Calculated properties

Within DFT-HSE06, Na on Si's site in Si2ON2 (Cmc21) (remark: this charge state isn't settled) is found to have a displacement of the Na atom from the lattice site (charge -1) of 2.27 Å.